DFT results

Na3Ac2B3O9 (Amm2) / DFT (r2SCAN) / nearest-neighbour bond length d(B–O) 1.36 Å / nearest-neighbour bond length d(Na–O) 2.40 Å / nearest-neighbour bond length d(Ac–O) 2.50 Å
SnGaPt2Sr (P2_1/m) / DFT (r2SCAN) / nearest-neighbour bond length d(Pt–Ga) 2.55 Å / nearest-neighbour bond length d(Pt–Sn) 2.67 Å / nearest-neighbour bond length d(Sr–Pt) 3.18 Å
AuPd2Mg (Fm-3m) / DFT (r2SCAN) / nearest-neighbour bond length d(Mg–Pd) 2.75 Å / nearest-neighbour bond length d(Pd–Au) 2.75 Å
MgGeO3 (P21/m) / r2SCAN+rVV10 / nearest-neighbour bond length d(Ge–O) 1.72 Å / nearest-neighbour bond length d(Mg–O) 1.97 Å
RbFeTc2O8 (P-3m1) / r2SCAN+U / nearest-neighbour bond length d(Tc–O) 1.72 Å / nearest-neighbour bond length d(Fe–O) 2.05 Å / nearest-neighbour bond length d(Rb–O) 2.99 Å
Rb2CrBr4Cl2 (Cmme) / r2SCAN+U+rVV10 / nearest-neighbour bond length d(Cr–Cl) 2.35 Å / nearest-neighbour bond length d(Cr–Br) 2.47 Å / nearest-neighbour bond length d(Rb–Cl) 3.39 Å
ordered Ta0.5Nb0.5Mn (P4/mmm) / DFT (r2SCAN) / nearest-neighbour bond length d(Nb–Mn) 2.64 Å / nearest-neighbour bond length d(Ta–Mn) 2.64 Å
C6H14Cl4N2Pd (P-1) / r2SCAN+rVV10 / nearest-neighbour bond length d(N–H) 1.04 Å / nearest-neighbour bond length d(H–C) 1.09 Å / nearest-neighbour bond length d(H–Cl) 2.11 Å / nearest-neighbour bond length d(Pd–Cl) 2.31 Å
LiBaAlF6 (P21/c) / DFT (r2SCAN) / nearest-neighbour bond length d(Al–F) 1.77 Å / nearest-neighbour bond length d(Li–F) 1.82 Å / nearest-neighbour bond length d(Ba–F) 2.62 Å
FeCo4Ir15 (P4/mmm) / DFT (r2SCAN) / nearest-neighbour bond length d(Co–Ir) 2.67 Å / nearest-neighbour bond length d(Fe–Ir) 2.68 Å
BiAuLa (R-3m) / r2SCAN+rVV10 / nearest-neighbour bond length d(Au–Bi) 3.04 Å / nearest-neighbour bond length d(La–Au) 3.10 Å
CuPtPdMg (Pmmm) / DFT (r2SCAN) / nearest-neighbour bond length d(Mg–Pd) 2.66 Å / nearest-neighbour bond length d(Pt–Cu) 2.66 Å